Simulation summary

PBEsol on HSE06 geometries gives a complex of Zr on the Al site and an interstitial H atom in wurtzite aluminium nitride (charge -1, spin 1/2, about Cs symmetry, nucleus: N with 3 Al at 1.81 to 1.90 Å and 1 Zr at 2.09 Å, 2.09 Å from the atom with the most spin, mean of 2 alike) an isotropic ¹⁴N hyperfine coupling a of 4.79 MHz, an axial ¹⁴N hyperfine coupling b (A∥ = a + 2b) of 1.50 MHz, a quadrupole coupling eQVzz/h of ¹⁴N of -0.78 MHz and a net spin on the atom (in its Voronoi cell) of 0.042 electrons.